Calculated properties

monoclinic Al2GaInSb4 (space group Pm), substitutional germanium impurity at the aluminum site (Ge_Al) (site 1 of 2), on 1 of 8 sublattice sites by PBE (remark: doubtful) → energy of substitution 0.9 eV
NaSi$_{2}$N$_{3}$ (space group Cmc2$_{1}$, No. 36), (110) surface, 14.3 Å film by LDA → electron affinity χ 1.6 eV
CaCdGeP$_{2}$ (space group P6$_{3}$mc, No. 186), Au$_{\mathrm{Cd}}$ defect, 1 in 6 by PW91 (remark: doubtful) → cell spin magnetic moment 0.305 μ_B, highest spin moment of any atom 0.022 μ_B
Cd$_{2}$InGa$_{3}$O$_{8}$ (space group R$\bar{3}$m, No. 166) by PBE → electron effective mass m* 0.17 mₑ
Mg$_{3}$Zn$_{2}$O$_{5}$ (space group R$\bar{3}$m, No. 166), neutral V$_{\mathrm{Mg}}$ defect (site 2 of 2), 40-atom cell, from the pure elements by PET-OMat-S+D3(BJ) (machine-learned potential) → defect formation enthalpy ΔH$_{f}$ 7.7 eV
orthorhombic tin difluoride, (001) surface, 8.2 Å film by PBEsol (remark: doubtful: the cells may differ in a second way, such as a distortion that only some of them made, so their differences needn't come from the stated change) → electron affinity χ 2.2 eV
InGaAlP$_{3}$ (space group P3m1, No. 156), (11$\bar{2}$0) surface, 6.0 Å film by HSE06@PBE → VBM depth below vacuum 5.9 eV
bismuth(III) bromide (space group P$\bar{3}$1m, No. 162), freestanding sheet, 2 layers by PBE+D3 → electron effective mass m* 0.48 mₑ